Relaxed structures from a DFT study of these cases:
- an N dangling bond (backed by two Si) with added F near the interface of Si3N4 on the polar faces of GaN
- an N dangling bond (backed by two Si) near the interface of Si3N4 on the polar faces of GaN

They can include metastable forms and reference structures, such as a clean host or a free molecule. Learned potentials proposed many of the starting structures, and made any amorphous part.

A periodic cell (FGa75H20N146Si50), relaxed in HSE06:
292
Lattice="11.4786 0 0 -0.4415 11.4701 0 -0.2932 -0.2245 23.9293" pbc="T T T"
H 7.233 10.248 0.017
N 10.173 1.195 0.469
N 4.301 11.042 0.75
N 6.994 1.926 0.838
N 3.857 2.684 0.849
N 9.196 4.345 0.751
N 6.158 4.944 0.799
N -0.044 6.51 0.803
N 10.528 9.574 0.834
N 1.683 0.386 0.866
N 0.776 3.523 0.884
N 3.038 5.739 0.928
N 5.253 8.039 0.901
N 2.144 8.797 0.884
N 8.297 7.318 0.973
N 7.413 10.359 1.004
Ga 8.737 2.446 1.282
Ga 9.228 10.929 1.325
Ga 6.523 0.226 1.445
Ga 3.378 0.864 1.441
Ga 0.411 1.638 1.381
Ga 5.696 3.132 1.439
Ga 4.748 6.221 1.423
Ga 0.828 10.139 1.414
Ga 2.591 4.036 1.501
Ga 10.938 4.765 1.546
Ga 7.861 5.52 1.511
Ga 1.769 6.98 1.461
Ga 10.101 7.809 1.472
Ga 3.901 9.302 1.491
Ga 6.983 8.579 1.571
N 8.785 2.473 3.299
N 9.204 10.91 3.309
N 6.519 0.163 3.402
N 3.468 0.919 3.4
N 0.347 1.709 3.358
N 5.646 3.233 3.392
N 2.562 3.966 3.44
N 10.953 4.777 3.44
N 7.869 5.52 3.424
N 4.806 6.288 3.397
N 1.678 7.056 3.42
N 10.082 7.822 3.4
N 3.894 9.337 3.414
N 0.798 10.094 3.388
N 6.985 8.585 3.475
Ga 1.676 0.423 3.993
Ga 10.08 1.207 4.007
Ga 6.999 1.961 3.969
Ga 3.894 2.699 4.043
Ga 0.802 3.465 4.045
Ga 9.188 4.227 4.037
Ga 6.088 5.003 4.04
Ga 3.02 5.771 4.009
Ga 2.11 8.84 4.044
Ga 10.514 9.632 4.01
Ga 7.44 10.401 4.014
Ga -0.07 6.565 4.067
Ga 8.322 7.31 4.061
Ga 5.21 8.058 4.065
Ga 4.331 11.129 4.057
N 6.986 1.969 5.94
N 1.671 0.444 5.965
N 10.072 1.209 5.969
N 3.886 2.725 5.989
N 0.794 3.49 5.988
N 9.188 4.257 5.975
N 6.093 5.017 5.978
N 3.005 5.786 5.968
N -0.09 6.566 6.003
N 8.313 7.33 5.991
N 5.203 8.081 5.997
N 2.111 8.862 5.986
N 10.505 9.639 5.96
N 7.431 10.4 5.964
N 4.324 11.144 6
Ga 6.537 0.195 6.604
Ga 3.428 0.95 6.624
Ga 0.36 1.712 6.635
Ga 8.738 2.472 6.602
Ga 5.654 3.228 6.601
Ga 2.563 4.006 6.617
Ga 10.959 4.769 6.612
Ga 7.856 5.539 6.587
Ga 4.764 6.287 6.611
Ga 1.695 7.071 6.604
Ga 10.077 7.868 6.616
Ga 6.975 8.617 6.588
Ga 3.875 9.36 6.616
Ga 0.789 10.142 6.625
Ga 9.188 10.901 6.621
N 8.727 2.495 8.549
N 7.845 5.566 8.518
N 1.69 7.087 8.54
N 6.963 8.633 8.526
N 6.52 0.197 8.564
N 3.421 0.968 8.574
N 0.358 1.727 8.599
N 5.641 3.238 8.55
N 2.553 4.017 8.57
N 10.963 4.787 8.558
N 4.761 6.288 8.553
N 10.074 7.907 8.558
N 3.867 9.359 8.552
N 0.787 10.152 8.588
N 9.179 10.912 8.575
Ga 9.173 4.301 9.129
Ga -0.085 6.604 9.131
Ga 8.298 7.359 9.121
Ga 5.205 8.082 9.14
Ga 10.056 1.229 9.196
Ga 6.962 1.981 9.195
Ga 3.873 2.749 9.22
Ga 0.807 3.513 9.243
Ga 6.094 5.017 9.169
Ga 2.987 5.801 9.201
Ga 2.105 8.863 9.208
Ga 7.41 10.401 9.195
Ga 4.291 11.145 9.173
Ga 1.68 0.447 9.272
Ga 10.514 9.686 9.274
N 9.16 4.355 11.048
N -0.102 6.653 11.044
N 8.296 7.394 11.031
N 10.027 1.259 11.13
N 6.1 4.998 11.119
N 2.97 5.819 11.143
N 5.21 8.054 11.071
N 4.245 11.109 11.105
N 1.683 0.452 11.237
N 6.957 1.98 11.161
N 3.868 2.768 11.17
N 0.797 3.542 11.235
N 2.109 8.855 11.155
N 7.389 10.409 11.164
N 10.512 9.763 11.293
Ga 10.925 4.882 11.63
Ga 6.437 0.178 11.712
Ga 8.74 2.58 11.69
Ga 7.833 5.639 11.705
Ga 4.758 6.267 11.715
Ga 10.044 7.92 11.702
Ga 6.953 8.601 11.706
Ga 3.897 9.299 11.717
Ga 0.318 1.726 11.834
Ga 5.63 3.234 11.785
Ga 1.634 7.076 11.783
Ga 3.451 0.975 11.857
Ga 2.577 4.066 11.91
Ga 9.091 11.019 11.856
Ga 0.882 10.136 11.962
H 3.686 1.134 13.438
H 0.173 1.513 13.375
N 6.065 0.056 13.546
N 8.917 2.979 13.537
N 10.751 5.236 13.547
N 8.036 5.797 13.618
N 4.962 6.128 13.616
N 9.926 7.86 13.593
N 6.924 8.298 13.601
N 1.335 7.213 13.69
N 4.015 8.729 13.694
N 2.926 4.288 13.78
N 8.994 0.033 13.913
N 5.545 3.171 13.892
N 1.496 9.919 13.88
H -0.059 4.583 13.985
H 6.516 3.426 14.102
Si 9.117 4.605 14.054
Si 8.348 7.435 14.137
H 4.233 9.661 14.075
Si -0.282 6.881 14.198
Si 5.433 7.639 14.197
H 0.386 2.691 14.407
Si 4.51 4.679 14.383
Si 2.311 8.449 14.389
H 9.29 11.017 14.475
Si 5.582 1.383 14.589
Si 6.933 11.215 14.592
Si 8.806 1.745 14.696
N 0.497 3.435 15.098
Si 2.133 3.912 15.229
Si 0.846 10.718 15.177
N 7.234 1.402 15.279
N 1.484 0.918 15.48
N 10.632 10.721 15.644
N 9.158 4.354 15.719
N 8.421 7.864 15.847
N 4.64 0.535 15.907
N 10.052 1.866 15.902
N 3.353 2.805 15.857
N 11.002 6.78 15.921
N 5.621 7.675 15.93
N 6.581 10.202 15.891
N 2.735 8.26 16.049
Si 10.564 3.482 16.129
N 4.661 4.909 16.131
Si -0.127 0.868 16.281
Si 2.982 1.252 16.298
H 9.006 5.143 16.329
N 1.906 5.261 16.316
Si 7 8.615 16.424
Si 4.246 8.013 16.826
N 1.264 10.2 16.809
Si 9.782 7.601 16.869
Si 5.303 10.938 16.879
Si 4.498 3.404 17.02
Si 0.424 5.729 17.007
H 6.388 2.134 17.054
Si 3.352 5.427 17.201
Si -0.384 10.25 17.257
Si 2.533 9.408 17.457
N 4.267 9.667 17.452
N 11.043 4.21 17.566
N 5.663 2.402 17.724
N 2.537 1.462 17.941
H 6.835 6.099 17.915
N 10.339 8.928 17.907
N -0.156 0.354 17.985
N 6.897 0.171 18.137
N 9.431 6.465 18.09
N 3.603 6.883 18.05
N 7.143 8.836 18.126
N 3.47 4.081 18.236
H 1.992 0.722 18.354
N 0.632 6.756 18.357
H 8.806 2.124 18.673
Si 7.985 5.984 18.834
Si 7.444 10.428 18.845
Si 2.642 2.823 18.999
Si 10.076 3.899 19.027
Si 2.14 7.204 19.047
Si 5.943 1.3 19.127
N 2.184 8.953 19.126
N 9.69 2.213 19.168
N 8.386 4.398 19.318
Si 10.68 6.559 19.303
Si 10.42 0.69 19.452
N 9.056 10.666 19.502
Si 10.218 9.284 19.643
Si 6.664 8.203 19.692
N 5.011 -0.032 19.915
N 1.263 3.095 20.032
N 10.867 5.034 20.046
N 3.826 2.356 20.135
N 5.749 4.881 20.273
N 2.106 6.014 20.288
N 7.639 6.934 20.252
N 5.085 7.955 20.271
N 6.716 9.839 20.29
N 6.428 2.434 20.36
N 10.114 7.747 20.374
N 2.184 0.339 20.498
Si 7.242 3.927 20.483
Si 4.745 6.276 20.497
N 0.077 9.892 20.533
Si 1.79 10.046 20.486
Si 0.956 4.746 20.671
Si 3.81 0.773 20.774
Si 4.93 3.422 20.756
Si 4.874 9.809 20.773
N 3.327 5.588 20.87
Si 1.173 1.623 21.078
H -0.271 10.67 21.1
N 11.044 0.927 21.171
Si 8.824 7.405 21.482
N 3.216 9.858 21.586
Si 7.34 10.133 21.901
N 8.416 0.312 22.147
N 7.46 4.155 22.233
N 8.3 8.794 22.284
H 7.605 0.864 22.437
N 0.671 4.909 22.411
N 5.592 10.175 22.378
N 4.086 0.915 22.464
Si 9.861 1.244 22.53
N 4.648 3.561 22.454
N 9.506 6.019 22.484
F 0.321 7.579 22.538
N 1.723 2.349 22.56
N 10.178 3.013 22.569
H 5.657 6.038 22.581
Si 9.013 4.336 22.914
Si 4.079 10.805 22.922
Si 5.901 4.609 22.988
Si -0.319 6.194 22.986
Si 3.479 2.397 23.05
Si 0.414 3.369 23.091
H 10.172 9.296 23.745
H 4.997 7.869 23.813
H 1.869 8.551 23.796
H 7.999 7.202 23.888
